Relaxed structures from a DFT study of Fe on Hf's site in free-standing monolayer 1T-HfSe2

They can include metastable forms and reference structures, such as a clean host or a free molecule. Learned potentials proposed many of the starting structures, and made any amorphous part.

A slab (FeHf35Se72, charge -2, net moment 4 μB), relaxed in r2SCAN+rVV10:
108
Lattice="22.5286 0 0 -11.2643 19.5103 0 0 0 19" pbc="T T F"
Se 1.873 1.088 7.92
Se 5.622 1.068 7.937
Se 9.385 1.07 7.94
Se 13.144 1.07 7.941
Se 16.906 1.067 7.937
Se 20.655 1.084 7.907
Se 3.752 4.345 7.923
Se 7.509 4.334 7.92
Se 11.266 4.332 7.923
Se 15.022 4.334 7.919
Se 18.78 4.343 7.922
Se 0 4.351 7.917
Se -1.869 7.596 7.95
Se 5.625 7.595 7.938
Se 9.385 7.591 7.927
Se 13.145 7.591 7.927
Se 16.904 7.596 7.938
Se 7.503 10.847 7.946
Se 11.265 10.845 7.935
Se 15.026 10.849 7.947
Se 1.87 7.595 7.95
Se -3.748 10.848 7.959
Se 0.001 10.846 7.967
Se 3.749 10.848 7.959
Se -5.629 14.102 7.968
Se -1.878 14.093 7.973
Se 1.877 14.094 7.973
Se 5.628 14.101 7.966
Se 9.384 14.103 7.957
Se 13.146 14.108 7.959
Se -7.517 17.334 7.956
Se -3.764 17.329 7.962
Se 0 17.331 7.96
Se 3.763 17.33 7.962
Se 7.516 17.333 7.953
Se 11.261 17.365 7.975
Hf 7.458 0.001 9.499
Hf 11.265 0 9.5
Hf 15.072 0 9.501
Hf 18.909 0.004 9.498
Fe 22.523 0.002 9.503
Hf 1.831 3.167 9.465
Hf 5.597 3.224 9.458
Hf 9.375 3.239 9.472
Hf 13.153 3.238 9.473
Hf 16.929 3.228 9.456
Hf 20.698 3.164 9.464
Hf -3.734 6.469 9.492
Hf 0.002 6.468 9.517
Hf 3.737 6.469 9.494
Hf 7.496 6.494 9.476
Hf 11.265 6.5 9.473
Hf 15.032 6.497 9.475
Hf -1.879 9.744 9.519
Hf 1.88 9.745 9.519
Hf -5.632 9.756 9.501
Hf 5.632 9.755 9.501
Hf 9.385 9.765 9.483
Hf 13.144 9.768 9.484
Hf -7.529 13.043 9.511
Hf -3.768 13.015 9.527
Hf 0 13.011 9.529
Hf 3.768 13.016 9.526
Hf 7.528 13.041 9.508
Hf 11.263 13.043 9.486
Hf -9.435 16.347 9.537
Hf -5.666 16.284 9.544
Hf -1.889 16.273 9.528
Hf 1.889 16.272 9.529
Hf 5.667 16.285 9.542
Hf 9.432 16.343 9.534
Hf -7.645 19.507 9.503
Se 0.004 2.148 11.027
Se 3.749 2.178 11.047
Se 7.502 2.18 11.039
Se 11.265 2.18 11.04
Se 15.029 2.181 11.039
Se 18.783 2.177 11.045
Se -1.881 5.403 11.043
Se 1.881 5.407 11.045
Se 5.636 5.409 11.036
Se 9.387 5.417 11.029
Se 13.143 5.418 11.029
Se 16.894 5.408 11.034
Se 7.517 8.663 11.043
Se 11.264 8.665 11.035
Se 15.014 8.662 11.043
Se -3.761 8.662 11.055
Se 0 8.666 11.068
Se 3.762 8.663 11.056
Se -5.64 11.916 11.065
Se -1.88 11.92 11.076
Se 1.88 11.92 11.076
Se 5.64 11.916 11.064
Se 9.394 11.916 11.052
Se 13.134 11.915 11.053
Se -7.515 15.168 11.08
Se -3.756 15.177 11.082
Se 0 15.18 11.079
Se 3.757 15.177 11.081
Se 7.513 15.166 11.078
Se 11.265 15.161 11.084
Se -9.391 18.428 11.093
Se -5.64 18.444 11.063
Se -1.88 18.441 11.059
Se 1.88 18.441 11.06
Se 5.642 18.443 11.063
Se 9.391 18.422 11.082

A slab (FeHf35Se72, charge -2, net moment 4 μB), relaxed in HSE06:
108
Lattice="22.623 0 0 -11.3115 19.5921 0 0 0 19" pbc="T T F"
Se 1.913 1.101 7.903
Se 5.657 1.069 7.932
Se 9.427 1.07 7.935
Se 13.197 1.071 7.937
Se 16.967 1.07 7.936
Se 20.71 1.1 7.906
Se 11.313 4.35 7.906
Se -0.001 4.368 7.911
Se 3.771 4.367 7.911
Se 7.542 4.354 7.904
Se 15.083 4.353 7.908
Se 18.854 4.366 7.916
Se -1.877 7.632 7.945
Se 1.876 7.632 7.942
Se 5.648 7.632 7.925
Se 9.424 7.627 7.91
Se 13.201 7.626 7.912
Se 16.975 7.632 7.93
Se 7.532 10.896 7.942
Se 11.313 10.893 7.928
Se 15.091 10.896 7.945
Se -3.762 10.897 7.963
Se -0.001 10.894 7.972
Se 3.762 10.897 7.96
Se -5.649 14.159 7.975
Se -1.884 14.151 7.985
Se 1.884 14.151 7.985
Se 5.648 14.16 7.974
Se 9.419 14.158 7.96
Se 13.205 14.159 7.961
Se -7.543 17.401 7.958
Se -3.775 17.397 7.969
Se 0 17.399 7.969
Se 3.775 17.398 7.971
Se 7.543 17.402 7.961
Se 11.31 17.405 7.964
Hf 5.623 3.242 9.447
Fe 0 -0.001 9.497
Hf 7.494 0.001 9.5
Hf 11.312 0 9.502
Hf 15.13 0.001 9.503
Hf 18.98 0.002 9.503
Hf 1.838 3.178 9.459
Hf 16.999 3.244 9.451
Hf 20.785 3.179 9.465
Hf 9.415 3.255 9.458
Hf 13.207 3.255 9.461
Hf -3.751 6.497 9.485
Hf 0.001 6.496 9.511
Hf 3.752 6.497 9.481
Hf 7.528 6.524 9.458
Hf 11.312 6.53 9.456
Hf 15.095 6.525 9.463
Hf -5.656 9.796 9.501
Hf -1.887 9.784 9.523
Hf 1.887 9.785 9.52
Hf 5.656 9.796 9.496
Hf 9.424 9.807 9.474
Hf 13.198 9.809 9.476
Hf -7.56 13.095 9.516
Hf -3.783 13.068 9.538
Hf 0 13.063 9.542
Hf 3.783 13.068 9.537
Hf 7.561 13.095 9.513
Hf 11.31 13.096 9.487
Hf -1.896 16.338 9.541
Hf 1.896 16.338 9.542
Hf -9.474 16.412 9.538
Hf 9.471 16.414 9.54
Hf -7.668 19.59 9.5
Hf -5.687 16.349 9.551
Hf 5.687 16.35 9.552
Se 0.003 2.186 11.035
Se 3.77 2.192 11.04
Se 7.537 2.196 11.03
Se 11.311 2.195 11.033
Se 15.086 2.196 11.034
Se 18.855 2.191 11.044
Se -1.892 5.434 11.039
Se 1.893 5.435 11.036
Se 5.663 5.434 11.022
Se 9.427 5.443 11.013
Se 13.195 5.443 11.015
Se 16.96 5.434 11.026
Se 7.549 8.696 11.034
Se 11.311 8.699 11.025
Se 15.073 8.696 11.038
Se -3.779 8.697 11.055
Se 0.001 8.7 11.069
Se 3.78 8.697 11.051
Se -5.664 11.961 11.072
Se -1.888 11.966 11.087
Se 1.888 11.965 11.086
Se 5.664 11.96 11.068
Se 9.435 11.96 11.053
Se 13.188 11.96 11.054
Se -7.542 15.226 11.086
Se -3.771 15.239 11.095
Se 0 15.241 11.094
Se 3.771 15.238 11.095
Se 7.543 15.225 11.085
Se 11.312 15.223 11.088
Se -9.4 18.493 11.096
Se -5.656 18.523 11.066
Se -1.885 18.522 11.066
Se 1.884 18.521 11.067
Se 5.656 18.523 11.069
Se 9.4 18.49 11.097

A slab (FeHf35Se72, charge +2, net moment 2 μB), relaxed in HSE06:
108
Lattice="22.623 0 0 -11.3115 19.5921 0 0 0 19" pbc="T T F"
Se 5.632 1.079 7.928
Se 9.42 1.08 7.935
Se 13.206 1.081 7.94
Se 16.992 1.08 7.937
Se 3.759 4.339 7.922
Se 15.088 4.35 7.932
Se 18.864 4.338 7.929
Se -0.002 4.354 7.929
Se 7.537 4.35 7.927
Se 11.313 4.35 7.929
Se -1.882 7.615 7.948
Se 1.882 7.615 7.946
Se 5.647 7.617 7.937
Se 9.425 7.62 7.93
Se 13.2 7.619 7.931
Se 16.977 7.615 7.94
Se -3.767 10.885 7.948
Se 3.768 10.887 7.95
Se 7.539 10.896 7.941
Se 11.312 10.892 7.934
Se 15.085 10.894 7.939
Se -1.885 14.149 7.95
Se -5.658 14.155 7.947
Se 9.434 14.182 7.944
Se 13.188 14.18 7.94
Se -7.551 17.412 7.941
Se -3.777 17.412 7.944
Se 0.002 17.411 7.946
Se 1.772 1.024 7.987
Se 20.847 1.025 7.991
Se 0.001 10.883 7.952
Se 1.888 14.15 7.953
Se 5.66 14.157 7.953
Se 3.78 17.413 7.951
Se 7.552 17.414 7.95
Se 11.31 17.561 8.022
Fe -0.001 0 9.498
Hf 3.731 -0.002 9.493
Hf 7.526 -0.001 9.494
Hf 11.312 -0.001 9.498
Hf 15.098 0 9.503
Hf 18.892 0.001 9.503
Hf 1.875 3.238 9.474
Hf 20.747 3.24 9.481
Hf 5.646 3.256 9.482
Hf 9.423 3.263 9.486
Hf 13.199 3.263 9.49
Hf 16.976 3.258 9.491
Hf -3.764 6.52 9.502
Hf 0.001 6.517 9.507
Hf 3.765 6.52 9.497
Hf 7.538 6.527 9.487
Hf 11.312 6.53 9.488
Hf 15.085 6.528 9.491
Hf -5.655 9.795 9.501
Hf -1.884 9.791 9.512
Hf 1.885 9.792 9.512
Hf 5.656 9.795 9.501
Hf 9.428 9.799 9.49
Hf 13.196 9.8 9.49
Hf -7.547 13.07 9.499
Hf -3.773 13.063 9.509
Hf 0.001 13.06 9.512
Hf 3.774 13.063 9.514
Hf 7.548 13.071 9.504
Hf 11.312 13.074 9.495
Hf -5.664 16.333 9.507
Hf -1.887 16.327 9.508
Hf 1.889 16.327 9.512
Hf 5.666 16.334 9.517
Hf -9.435 16.351 9.519
Hf 9.437 16.353 9.526
Se 0.002 2.03 10.977
Se 3.761 2.176 11.048
Se 7.532 2.177 11.047
Se 5.653 5.432 11.047
Se 9.425 5.44 11.047
Se 13.197 5.441 11.05
Se 11.312 8.707 11.05
Se -9.537 18.568 11.004
Se 9.54 18.568 11.011
Se 11.31 2.179 11.051
Se 15.09 2.178 11.054
Se 18.863 2.178 11.057
Se -1.876 5.41 11.061
Se 1.879 5.408 11.056
Se 16.97 5.434 11.053
Se -3.772 8.697 11.063
Se 0.001 8.699 11.068
Se 3.773 8.694 11.061
Se 7.544 8.703 11.052
Se 15.08 8.705 11.053
Se -5.665 11.976 11.061
Se -1.887 11.972 11.07
Se 1.887 11.971 11.071
Se 5.666 11.974 11.064
Se 9.431 11.975 11.055
Se 13.195 11.976 11.053
Se -3.775 15.242 11.066
Se -0.001 15.241 11.07
Se 3.775 15.241 11.073
Se 11.314 15.237 11.071
Se -7.551 15.254 11.071
Se 7.553 15.253 11.078
Se -5.68 18.512 11.06
Se -1.894 18.51 11.058
Se 1.892 18.511 11.062
Se 5.68 18.512 11.069

A slab (FeHf35Se72, charge +1, net moment 5 μB), relaxed in HSE06:
108
Lattice="22.623 0 0 -11.3115 19.5921 0 0 0 19" pbc="T T F"
Se 1.856 1.092 7.841
Se -7.52 17.386 7.845
Se 11.282 17.413 7.849
Se 5.69 1.101 7.903
Se 16.905 1.115 7.892
Se 20.722 1.083 7.862
Se 3.882 4.425 7.852
Se 14.993 4.394 7.916
Se 18.786 4.377 7.891
Se 9.412 13.997 7.869
Se -5.638 14.122 7.928
Se 13.19 14.091 7.918
Se -3.75 17.39 7.921
Se 9.441 1.091 7.95
Se 13.191 1.079 7.956
Se -0.031 4.287 7.963
Se 7.541 4.375 7.982
Se 11.273 4.369 7.969
Se -1.884 7.595 7.975
Se 1.894 7.603 8.008
Se 5.654 7.623 8.031
Se 9.401 7.625 8.024
Se 13.155 7.631 7.975
Se 16.96 7.613 7.961
Se -3.759 10.861 7.973
Se 0.007 10.865 7.998
Se 3.779 10.869 8.038
Se 7.53 10.869 8.04
Se 11.284 10.858 7.997
Se 15.075 10.852 7.963
Se -1.865 14.124 7.973
Se 1.897 14.134 8
Se 5.667 14.132 8.019
Se 0.017 17.395 7.968
Se 3.785 17.405 7.979
Se 7.575 17.454 7.974
Hf 2.09 3.314 9.215
Hf 9.476 16.103 9.23
Fe -11.246 19.541 9.205
Hf 18.809 0.105 9.401
Hf 20.617 3.233 9.396
Hf 16.9 3.292 9.433
Hf -9.431 16.357 9.402
Hf -7.58 19.563 9.392
Hf 15.051 0.003 9.525
Hf 5.732 3.224 9.52
Hf 9.446 3.248 9.528
Hf 13.175 3.264 9.51
Hf -0.017 6.483 9.526
Hf 15.061 6.531 9.514
Hf 18.823 6.538 9.525
Hf -1.888 9.771 9.543
Hf 13.211 9.768 9.542
Hf 16.961 9.803 9.52
Hf -3.766 13.047 9.522
Hf 11.376 12.997 9.54
Hf -7.53 13.077 9.478
Hf -5.658 16.316 9.466
Hf -1.882 16.311 9.517
Hf 1.895 16.323 9.544
Hf 5.679 16.347 9.537
Hf -3.788 19.556 9.465
Hf -0.019 19.576 9.511
Hf 7.543 6.519 9.597
Hf 11.294 6.528 9.562
Hf 3.778 6.566 9.59
Hf 1.862 9.787 9.562
Hf 5.651 9.786 9.603
Hf 9.427 9.782 9.608
Hf 7.503 13.018 9.606
Hf -0.005 13.052 9.56
Hf 3.756 13.068 9.568
Se -9.46 18.514 10.891
Se 3.683 2.167 10.951
Se 18.717 2.244 11.002
Se -1.895 5.342 11.041
Se 1.872 5.279 11.006
Se -7.566 15.254 11.006
Se 7.664 15.313 11.02
Se 11.267 15.302 10.966
Se -5.691 18.504 10.998
Se 5.724 18.547 11.046
Se -0.476 1.647 11.131
Se 7.524 2.133 11.074
Se 11.296 2.161 11.082
Se 15.056 2.189 11.051
Se 5.641 5.393 11.102
Se 9.427 5.413 11.12
Se 13.193 5.43 11.085
Se 16.935 5.438 11.052
Se -3.779 8.68 11.09
Se -0.012 8.651 11.101
Se 11.325 8.698 11.129
Se 15.08 8.707 11.091
Se -5.664 11.971 11.068
Se -1.895 11.954 11.097
Se 1.881 11.961 11.123
Se 9.449 11.987 11.118
Se 13.218 11.99 11.091
Se -3.79 15.239 11.054
Se -0.001 15.239 11.095
Se 3.799 15.259 11.107
Se -1.901 18.496 11.058
Se 1.891 18.509 11.087
Se 9.639 19.165 11.134
Se 3.748 8.682 11.152
Se 7.534 8.695 11.158
Se 5.652 11.982 11.159

A slab (FeHf35Se72, charge +1, net moment 3 μB), relaxed in HSE06:
108
Lattice="22.623 0 0 -11.3115 19.5921 0 0 0 19" pbc="T T F"
Se 5.635 1.079 7.932
Se 9.42 1.083 7.939
Se 13.204 1.083 7.941
Se 16.989 1.079 7.935
Se 3.761 4.341 7.918
Se 18.862 4.34 7.92
Se 0 4.356 7.918
Se 7.539 4.354 7.929
Se 11.312 4.355 7.933
Se 15.085 4.354 7.931
Se -1.884 7.616 7.939
Se 1.884 7.617 7.938
Se 5.649 7.62 7.936
Se 9.426 7.625 7.935
Se 13.198 7.625 7.936
Se 16.974 7.619 7.938
Se -3.77 10.889 7.946
Se 0 10.886 7.943
Se 3.771 10.889 7.945
Se 7.542 10.9 7.944
Se 11.312 10.897 7.944
Se 15.081 10.9 7.945
Se -1.887 14.153 7.949
Se 1.888 14.153 7.949
Se -3.779 17.414 7.95
Se 0.001 17.413 7.947
Se 1.775 1.019 7.992
Se 20.847 1.02 7.992
Se -5.661 14.159 7.954
Se 5.662 14.16 7.954
Se 9.437 14.186 7.954
Se 13.186 14.186 7.953
Se -7.551 17.411 7.952
Se 3.78 17.414 7.951
Se 7.552 17.412 7.955
Se 11.311 17.557 8.033
Fe -0.001 0 9.5
Hf 3.733 0 9.498
Hf 7.527 0 9.499
Hf 11.312 0 9.499
Hf 15.097 0 9.5
Hf 18.892 0.002 9.503
Hf 1.874 3.237 9.465
Hf 20.747 3.236 9.467
Hf 5.646 3.255 9.482
Hf 9.423 3.264 9.488
Hf 13.199 3.263 9.49
Hf 16.975 3.256 9.484
Hf -3.764 6.518 9.493
Hf 0.001 6.515 9.492
Hf 3.765 6.519 9.491
Hf 7.539 6.528 9.488
Hf 11.312 6.531 9.492
Hf 15.085 6.529 9.49
Hf -5.655 9.796 9.499
Hf -1.884 9.792 9.501
Hf 1.884 9.791 9.5
Hf 5.656 9.796 9.498
Hf 9.428 9.801 9.496
Hf 13.196 9.801 9.497
Hf -7.547 13.074 9.507
Hf -3.773 13.065 9.508
Hf 0 13.061 9.505
Hf 3.773 13.064 9.508
Hf 7.547 13.073 9.506
Hf 11.31 13.077 9.507
Hf -5.666 16.338 9.514
Hf -1.889 16.328 9.509
Hf 1.888 16.329 9.509
Hf 5.665 16.337 9.516
Hf -9.437 16.354 9.534
Hf 9.434 16.356 9.537
Se 0.001 2.037 10.969
Se 3.761 2.18 11.045
Se 7.532 2.179 11.047
Se 15.09 2.179 11.049
Se 18.862 2.181 11.048
Se -1.874 5.407 11.047
Se 1.875 5.407 11.046
Se 5.65 5.433 11.043
Se 9.423 5.44 11.048
Se 13.198 5.44 11.049
Se 16.973 5.433 11.045
Se -9.538 18.574 11.007
Se 9.537 18.572 11.01
Se 11.311 2.179 11.05
Se -3.77 8.694 11.054
Se 0 8.696 11.054
Se 3.77 8.693 11.052
Se 7.541 8.703 11.051
Se 11.311 8.706 11.054
Se 15.082 8.703 11.053
Se -5.663 11.973 11.061
Se -1.886 11.967 11.061
Se 1.886 11.967 11.061
Se 5.662 11.972 11.06
Se 9.427 11.975 11.06
Se 13.196 11.975 11.06
Se -3.772 15.238 11.067
Se 0 15.237 11.064
Se 3.772 15.238 11.068
Se 11.313 15.235 11.082
Se -7.55 15.253 11.08
Se 7.549 15.251 11.081
Se -5.678 18.513 11.065
Se -1.892 18.509 11.058
Se 1.891 18.509 11.059
Se 5.676 18.513 11.066

A slab (FeHf35Se72, charge +2, net moment 4 μB), relaxed in HSE06:
108
Lattice="22.623 0 0 -11.3115 19.5921 0 0 0 19" pbc="T T F"
Se 20.725 1.097 7.839
Se 11.293 17.426 7.849
Se 1.868 1.099 7.85
Se 5.696 1.108 7.921
Se 13.185 1.085 7.946
Se 16.903 1.12 7.866
Se 3.89 4.428 7.868
Se 14.993 4.404 7.893
Se 18.793 4.393 7.865
Se 16.964 7.63 7.942
Se 9.421 14.01 7.863
Se -5.632 14.136 7.93
Se 13.2 14.107 7.916
Se -7.512 17.399 7.858
Se -3.746 17.404 7.933
Se 9.438 1.098 7.96
Se -0.015 4.296 7.954
Se 7.546 4.382 7.992
Se 11.272 4.378 7.964
Se -1.874 7.607 7.962
Se 1.905 7.609 8.006
Se 5.658 7.628 8.036
Se 9.4 7.632 8.022
Se 13.155 7.638 7.961
Se -3.753 10.875 7.964
Se 0.015 10.874 7.99
Se 3.787 10.874 8.032
Se 7.533 10.876 8.033
Se 11.288 10.864 7.986
Se 15.08 10.869 7.954
Se -1.862 14.137 7.97
Se 1.901 14.142 7.99
Se 5.672 14.138 8.003
Se 0.017 17.406 7.967
Se 3.785 17.412 7.962
Se 7.584 17.458 7.953
Hf 2.091 3.318 9.231
Hf 9.483 16.12 9.228
Fe -11.239 19.55 9.204
Hf 18.817 0.115 9.374
Hf 20.621 3.24 9.374
Hf 16.904 3.302 9.399
Hf -9.425 16.363 9.409
Hf -7.572 19.572 9.411
Hf 15.061 0.011 9.508
Hf 5.735 3.23 9.538
Hf 9.45 3.255 9.537
Hf 13.18 3.271 9.496
Hf -0.011 6.49 9.519
Hf 15.069 6.542 9.493
Hf 18.832 6.544 9.506
Hf -5.655 9.809 9.51
Hf -1.882 9.781 9.535
Hf 13.217 9.78 9.53
Hf 11.382 13.009 9.531
Hf -7.523 13.083 9.48
Hf -3.76 13.057 9.52
Hf -5.652 16.325 9.477
Hf -1.876 16.32 9.523
Hf 1.9 16.332 9.536
Hf 5.686 16.356 9.517
Hf -3.78 19.566 9.486
Hf -0.011 19.584 9.516
Hf 7.551 6.525 9.606
Hf 11.304 6.535 9.556
Hf 3.786 6.569 9.598
Hf 1.868 9.794 9.56
Hf 5.657 9.795 9.608
Hf 9.436 9.79 9.602
Hf 7.515 13.028 9.593
Hf 0.001 13.06 9.553
Hf 3.764 13.077 9.558
Se -9.458 18.521 10.903
Se 3.695 2.179 10.969
Se 15.073 2.2 11.032
Se 18.723 2.252 10.978
Se 1.873 5.287 11.015
Se -1.895 5.351 11.026
Se 16.942 5.439 11.03
Se -7.56 15.259 11.015
Se 7.669 15.325 11.012
Se 11.272 15.301 10.965
Se -5.685 18.507 11.018
Se 5.731 18.556 11.026
Se -0.475 1.661 11.122
Se 7.54 2.144 11.092
Se 11.317 2.172 11.083
Se 5.65 5.405 11.117
Se 9.441 5.423 11.127
Se 13.206 5.438 11.074
Se -3.774 8.686 11.079
Se -0.007 8.658 11.096
Se 11.336 8.706 11.123
Se 15.088 8.707 11.078
Se -5.656 11.976 11.066
Se -1.885 11.959 11.093
Se 1.89 11.97 11.117
Se 9.456 11.997 11.112
Se 13.224 11.989 11.085
Se -3.78 15.242 11.062
Se 0.013 15.243 11.094
Se 3.811 15.268 11.094
Se -1.888 18.5 11.071
Se 1.904 18.516 11.081
Se 9.637 19.175 11.123
Se 3.754 8.693 11.155
Se 7.545 8.706 11.161
Se 5.661 11.995 11.153

A slab (FeHf35Se72, net moment 4 μB), relaxed in HSE06:
108
Lattice="22.623 0 0 -11.3115 19.5921 0 0 0 19" pbc="T T F"
Se 1.938 1.095 7.839
Se 20.687 1.169 7.826
Se 11.299 17.323 7.793
Se 16.927 1.123 7.945
Se 0 4.355 7.948
Se 14.979 4.402 7.946
Se 18.753 4.44 7.874
Se 9.403 13.939 7.852
Se 13.203 14.077 7.93
Se -7.498 17.396 7.883
Se 5.698 1.099 7.98
Se 9.454 1.091 8.02
Se 13.212 1.079 8.024
Se 3.787 4.361 8.005
Se 11.264 4.359 8.027
Se -1.879 7.633 7.99
Se 13.136 7.627 8.002
Se 16.937 7.643 7.971
Se 11.275 10.837 8.011
Se -3.755 10.885 7.996
Se 0.023 10.882 8.043
Se 15.07 10.857 7.981
Se -5.624 14.136 7.958
Se -1.849 14.142 8.02
Se -3.733 17.399 7.981
Se 0.04 17.409 8.032
Se 3.812 17.424 8.041
Se 7.605 17.492 8.022
Se 7.515 4.356 8.058
Se 1.902 7.604 8.067
Se 5.621 7.588 8.101
Se 9.38 7.603 8.071
Se 7.512 10.842 8.072
Se 3.778 10.869 8.087
Se 5.668 14.145 8.056
Se 1.912 14.153 8.053
Hf 9.503 16.065 9.172
Fe -11.137 19.48 9.188
Hf 20.639 3.283 9.333
Hf 18.922 0.177 9.437
Hf 1.94 3.186 9.38
Hf 16.92 3.309 9.442
Hf -9.462 16.406 9.405
Hf 15.063 6.539 9.532
Hf 18.818 6.563 9.521
Hf -5.668 9.824 9.536
Hf 11.387 12.988 9.534
Hf -7.538 13.101 9.496
Hf -5.661 16.317 9.519
Hf -7.594 19.542 9.468
Hf -3.791 19.562 9.536
Hf 15.104 0.02 9.595
Hf 5.669 3.208 9.597
Hf 9.426 3.243 9.595
Hf 13.18 3.268 9.561
Hf -0.034 6.494 9.563
Hf 11.285 6.523 9.603
Hf -1.89 9.789 9.571
Hf 1.865 9.783 9.619
Hf 5.634 9.758 9.65
Hf 9.417 9.772 9.635
Hf 13.212 9.768 9.557
Hf 7.504 13.006 9.622
Hf -3.764 13.06 9.557
Hf 0.007 13.065 9.605
Hf 3.771 13.075 9.613
Hf -1.871 16.326 9.572
Hf 1.923 16.339 9.607
Hf 5.724 16.373 9.588
Hf 0.001 19.585 9.58
Hf 3.731 6.501 9.67
Hf 7.517 6.499 9.653
Se 18.757 2.317 11.009
Se -1.931 5.391 11.042
Se -7.565 15.241 11.027
Se 7.704 15.297 11.021
Se 11.255 15.297 10.957
Se -9.378 18.448 10.989
Se -0.363 1.981 11.126
Se 3.678 2.128 11.058
Se 7.521 2.134 11.143
Se 11.308 2.173 11.143
Se 15.086 2.22 11.095
Se 1.807 5.28 11.096
Se 13.198 5.445 11.121
Se 16.936 5.468 11.065
Se -3.788 8.703 11.103
Se -0.027 8.672 11.14
Se 15.077 8.72 11.111
Se -5.663 11.978 11.09
Se -1.891 11.968 11.132
Se 9.457 11.982 11.13
Se 13.213 11.991 11.105
Se -3.778 15.24 11.1
Se 0.019 15.247 11.146
Se -5.666 18.489 11.061
Se -1.88 18.498 11.122
Se 1.921 18.522 11.148
Se 5.794 18.576 11.083
Se 9.847 19.419 11.141
Se 5.628 5.385 11.184
Se 9.423 5.417 11.176
Se 3.738 8.675 11.207
Se 7.531 8.691 11.202
Se 11.325 8.702 11.156
Se 1.892 11.972 11.168
Se 5.661 11.976 11.192
Se 3.832 15.268 11.153

A slab (FeHf35Se72, charge +2, net moment 4 μB), relaxed in rev-vdW-DF2:
108
Lattice="22.4991 0 0 -11.2495 19.4848 0 0 0 19" pbc="T T F"
Se 1.889 1.082 7.773
Se 5.637 1.081 7.804
Se 9.378 1.071 7.844
Se -0.024 4.295 7.835
Se 3.759 4.33 7.804
Se 7.518 4.334 7.826
Se -1.885 7.547 7.848
Se 1.87 7.559 7.838
Se 5.621 7.575 7.845
Se -3.76 10.812 7.843
Se -0.008 10.81 7.838
Se -5.65 14.07 7.848
Se -1.885 14.063 7.838
Se -7.534 17.306 7.835
Se -3.762 17.315 7.838
Se 13.145 1.064 7.876
Se 11.268 4.324 7.851
Se 15.027 4.303 7.879
Se 18.766 4.269 7.883
Se 9.384 7.588 7.851
Se 13.134 7.577 7.859
Se 16.885 7.555 7.859
Se 3.753 10.824 7.854
Se 7.498 10.841 7.877
Se 14.991 10.836 7.859
Se 11.245 10.852 7.878
Se 1.879 14.067 7.86
Se 5.633 14.093 7.907
Se 13.086 14.109 7.882
Se 0.007 17.312 7.853
Se 3.779 17.306 7.907
Se 20.725 0.946 8.032
Se 16.954 1.022 7.964
Se 9.366 14.162 7.964
Se 7.529 17.33 8.02
Se 11.186 17.468 8.035
Fe 0.18 0.108 9.294
Hf 3.742 0.011 9.36
Hf 7.5 -0.002 9.414
Hf 1.887 3.223 9.357
Hf 5.63 3.242 9.383
Hf 9.38 3.243 9.413
Hf 13.133 3.238 9.44
Hf -0.001 6.466 9.413
Hf 3.754 6.485 9.416
Hf 7.504 6.491 9.412
Hf 11.257 6.492 9.426
Hf 15.007 6.479 9.435
Hf 18.755 6.459 9.442
Hf -1.883 9.725 9.417
Hf 1.869 9.726 9.41
Hf 5.63 9.742 9.438
Hf 9.377 9.744 9.44
Hf 13.12 9.748 9.435
Hf 16.866 9.73 9.429
Hf -3.763 12.982 9.415
Hf -0.006 12.98 9.412
Hf 3.746 12.973 9.448
Hf 14.978 13.003 9.442
Hf -5.645 16.24 9.414
Hf -1.886 16.231 9.411
Hf 1.865 16.232 9.447
Hf 0.007 19.48 9.436
Hf 16.891 3.209 9.48
Hf 20.651 3.184 9.466
Hf 7.512 13.001 9.472
Hf 11.231 13.016 9.477
Hf 5.61 16.221 9.533
Hf 13.088 16.283 9.465
Hf 3.77 19.479 9.472
Hf 9.347 16.296 9.698
Hf 7.538 19.421 9.697
Se 0.049 1.991 10.915
Se -9.497 18.525 10.909
Se 3.754 2.161 10.956
Se 7.489 2.163 10.981
Se 11.24 2.159 11.006
Se 14.989 2.159 11.045
Se -1.851 5.384 11.017
Se 1.867 5.357 10.977
Se 5.624 5.394 10.981
Se 9.371 5.404 10.994
Se 13.122 5.407 11.012
Se 16.876 5.41 11.027
Se -3.751 8.644 11.001
Se -0.005 8.636 10.989
Se 3.732 8.635 10.996
Se 7.496 8.644 11.007
Se 11.249 8.652 11.012
Se 14.998 8.653 11.008
Se -5.634 11.906 11
Se -1.888 11.893 10.99
Se 1.851 11.883 11.002
Se 5.602 11.881 11.03
Se 9.371 11.892 11.044
Se 13.129 11.901 11.026
Se -0.026 15.136 11.001
Se -7.506 15.181 11.018
Se -3.766 15.152 10.989
Se -5.667 18.414 10.978
Se -1.897 18.389 10.996
Se 1.847 18.385 11.028
Se 18.77 2.204 11.104
Se 3.704 15.121 11.052
Se 7.439 15.095 11.134
Se 11.3 15.142 11.104
Se 5.549 18.369 11.134
Se 9.333 18.373 11.227
